Computed values

Q: What does r²SCAN give for In on Rh's site at the intrinsic stacking fault on (111) in Rh (Fm-3m)?
A: The Q_Bader(In), site nearest the fault plane is 0.81 e, the shortest interatomic distance from In at the site adjacent to the fault plane (closest site) is 2.732 Å, the indium Bader net charge away from the fault (bulk-like site) is 0.81 e, the distance between In and its closest neighboring atom, far from the fault is 2.73 Å and the relaxation volume far from the fault is 5.4 Å3.

Q: What does HSE give for C on O's site in wurtzite ZnO (P63mc) (charge 0, spin 1, about C1 symmetry, nucleus: O with 4 Zn at 1.97 to 1.98 Å, 3.19 Å from the atom with the most spin)?
A: The local p-channel spin population (PAW-sphere projection) is 0.036 electrons.

Q: What does ωB97M(2) with measured sublimation enthalpies and rev-vdW-DF2's formation energy of the solid give for the overall reaction MoCl₅(g) + (13/4) SiH₃N(CH₃)₂(g) = MoSi₂(s) + (5/4) SiCl₄(g) + (13/4) CH₃NCH₂(g) + (13/2) H₂(g) (remark: the same calculation in ωB97M-V missed its lab check)?
A: The reaction enthalpy at 298 K is -1.77 eV.

Task: estimate the HSE06 on r2SCAN geometries result for an O atom (bonded to 2 In and 1 Ga; 3.58 Å from the defect) at an O vacancy holding one H (charge -1; as H on metal; the missing O was bonded to 2 Ga and 1 Zn; nearest metals In at 2.0 Å, In at 2.1 Å, In at 2.4 Å, Ga at 2.8 Å and Ga at 3.5 Å) in amorphous InGaZnO₄ (remark: such values missed their lab check; a learned potential made the glass; it may ionize in a larger cell; metals trap two of the electrons, and in HSE06 such forms are almost never as stable as charge +1).
Answer: NQCC C_Q for ¹⁷O 4.50 MHz

Q: What does rev-vdW-DF2 give for SiF₃N(CH₃)₂/C54-TiSi₂(131) (Si/Ti-terminated, axis convention a < b < c) (remark: this method missed its lab check)?
A: The Ead (negative = bound) is -1.09 eV and the E_form relative to CH₄, NH₃, SiH₄, HF and H₂ gases is -3.66 eV.

Task: estimate the r2SCAN+rVV10 result for In3 cluster on Cu(100) (lowest-energy structure lying parallel to the surface).
Answer: min. d(In–In), intracluster 3.49 Å, d_min(Cu_surf) 2.68 Å, total Bader charge of the cluster 0.80 e, ms of the cluster (Hirshfeld, net) 0.0 μ_B and cluster–support adhesion energy, E_adh (gas-phase cluster fixed in the adsorbed geometry as reference, positive for binding) 7.04 eV

Task: estimate the r2SCAN on r2SCAN+rVV10 geometries result for a C atom (in C12H13Ru; bonded to H, 2 C and Ru; C-C 1.42 to 1.46 Å, C-Ru 2.39 Å; one of 6 alike) of reacted (benzene)(1,3-cyclohexadiene)ruthenium (split into C12H13Ru (on Ru) and H (on Ru)) on pristine ruthenium (0001) substrate (surface coverage 0.99 nm⁻²) (remark: other products may be lower).
Answer: ground-state partial charge on C from Bader analysis -0.14 e, final-state partial charge on C from Bader analysis, including the charge of the core hole -1.24 e, extra electrons in the adsorbate's Bader volumes with the core hole relative to the ground state (overestimate of charge transfer) 0.81 and initial-state ΔBE(C 1s) range across like atoms (max − min) 0.45 eV

Task: estimate the GGA-PBEsol result for the band of the Si-N stretch of NH bonded to Hf and Si (mixed with the motion of the slab's own bonds; one mode per cell) at the reacting site after the step N-H* + HfCl4 → N-HfCl3* + HCl on α-cristobalite SiO₂(101) with a surface NH₂ density of 4.9 nm⁻² (cell area 1.6 nm²) (remark: one of several forms of this termination; the product may have lower forms).
Answer: mean bond distance of the stretching bonds 1.700 Å